Calculated properties

Crystal	Symmetry	Case	Theory	Remark	Result
magnesium oxide	Fm-3m	Ti_Mg-N_O complex, charge -1, spin 1, about C2 symmetry, nucleus: Ti with 1 N at 2.08 Å and 5 O at 2.19 to 2.20 Å, part of the defect and with the most spin	HSE06 hybrid DFT	transition-metal guests' couplings missed their lab check; the orbital term is left out, and may be large	⁴⁷Ti anisotropic hyperfine coupling b (A∥ = a + 2b) -6.06 MHz
pristine (110) facet of Cu	-	ordered monolayer of the amine C6H7N (R-NH2 → RNH2*, R = phenyl), packing density 3.72 molecules/nm², 1 per supercell	rev-vdW-DF2	this kind of calculation missed its lab check	SAM thickness (uncoated surface's top atom to molecules' top atom, H atoms excluded) 5.2 Å
bare 4H polytype SiC(11-20)	-	etch step CH2F2(g) → CH2 (on 1 Si) + 2 F (each on 1 Si) (CH2F2 breaking its C-F bond), periodic surface cell, 1.07 nm² in area	rev-vdW-DF2//r²SCAN+rVV10	not checked against measurements; its electronic state is in doubt	reaction energy relative to the separated reactants -2.94 eV
In-Ga-Zn oxide (amorphous, 5:1:6 metal atomic ratio)	-	O atom (bonded to 1 In, 1 Ga and 2 Zn; 2.30 Å from the defect) at interstitial H (charge -1; as a hydroxyl; nearest metals Zn at 2.4 Å, Zn at 2.4 Å, Zn at 2.4 Å, Ga at 2.6 Å and In at 2.7 Å)	HSE06 on r²SCAN geometries	such values missed their lab check; a learned potential made the glass; it may ionize in a larger cell; metals trap two of the electrons, and in HSE06 such forms are almost never as stable as charge +1; includes a lasting rearrangement of the glass	¹⁷O NMR quadrupolar coupling parameter C_Q -2.02 MHz
one-layer-thick 2D MoS2	-	one impact of a neutral 25 eV Ne atom, normal incidence, impact parameters 1.44 and 1.89 Å to two top-layer S atoms, slab at 0 K, depth measured from the topmost host atom, positive inward	r²SCAN molecular dynamics	one trajectory, not a mean	E_kin of the slab at 212.9 fs 11.29 eV; E_kin of the slab at 424.9 fs 11.25 eV
SiO2 on the polar faces of GaN	-	O atom (bonded to 1 Si at 1.60 Å and 1 Ga at 1.82 Å with an angle of 126°; 2.5 Å from the defect's centre; 0.9 Å into the amorphous SiO2 from the interface at the Ga face (0001) of GaN) at a Ga dangling bond (backed by three N) with added OH (charge 0; 0.4 Å into the amorphous SiO2 from the interface at the Ga face (0001) of GaN) in a stack	HSE06 ΔSCF	atoms' shifts narrowly missed their lab check; one small model of the interface	ΔBE (O 1s, same atom, with defect minus without) -0.55 eV
vacant oxygen site near the boundary between amorphous Al2O3 and the (-201) face of β-phase Ga2O3	-	distance to interface 1 = 5.0 Å, in a-Al2O3, Al coordination number 3	HSE06 hybrid DFT	one site in one model; one charge is only metastable; a lower structure may be missing; this method missed its lab check; includes rebonding	mass-weighted distortion ΔQ (+2/0) 9.2 amu^½ Å
amorphous Ga-Zn-O with Ga:Zn = 1:2	-	Ga atom (bonded to 4 O; 3.67 Å from the defect) at interstitial H (charge -1; as H on metal; nearest metals Zn at 1.6 Å, Zn at 1.7 Å, Ga at 2.5 Å, Zn at 2.9 Å and Zn at 2.9 Å)	LAK on r²SCAN geometries	such values missed their lab check; a learned potential made the glass; usually not the lowest form at this charge; includes a lasting rearrangement of the glass	⁷¹Ga quadrupole coupling constant (C_Q) -25.1 MHz
Si(110), with one F on each top Si atom	-	etch step (*Si)(*SiF)SiF2 + F2(g) → (*Si)SiF3 + *SiF2 (F2 breaking the Si-Si chain bond; once the site has reacted with 1 F2), 1.25 nm² cell	transition-state theory on r²SCAN+rVV10	this method missed its lab check on barriers; a lower path may exist; for an etchant aimed at that atom, though a free one may go elsewhere	log10 reaction rate (s⁻¹ per free site, from gas, 1 Torr, 25 °C) 4.9; log10 reaction rate (s⁻¹ per free site, from gas, 1 Torr, 250 °C) 4.2; log10 reaction rate (s⁻¹ per free site, from gas, 1 Torr, 600 °C) 4.1; log10(k/s⁻¹) for barrier crossing from the adsorbed state at 25 °C 11.6; log10(k/s⁻¹) for barrier crossing from the adsorbed state at 250 °C 11.8
Ti on W's site in free-standing monolayer WS2 (2H) under 2% biaxial compression	-	-	rev-vdW-DF2	-	stable charge state at midgap Fermi level -1 e
H-covered Ge(110)	-	neutral N atom on Ge's site, 1.36 nm² cell	r²SCAN+rVV10	-	mean bond distance from N in the top atomic layer to neighbouring host atoms 2.05 Å; average bond length between N in the second atomic layer and its host neighbors 2.09 Å; average N–host bond length for N in the third atomic layer 2.12 Å; average bond length between N and its host neighbors in the fourth atomic layer 2.12 Å; d_avg of the N–host bonds with N in atomic layer 6 2.13 Å; mean N–host bond length in the top atomic layer, without that site's H 1.92 Å
hexagonal La2O3	P-3m1	Hf on La's site next to interstitial O, charge +2, spin 1/2, about C1 symmetry, nucleus: Hf with 6 O at 2.05 to 2.27 Å, part of the defect, 3.2 Å from the atom with the most spin	HSE06 hybrid DFT	the isotropic part lacks core polarization	¹⁷⁷Hf A-tensor eigenvalue of smallest magnitude -9.75 MHz; principal component of A(¹⁷⁷Hf) with the second-largest magnitude -10.2 MHz; ¹⁷⁷Hf HFC principal value Aii (greatest in magnitude) -11.1 MHz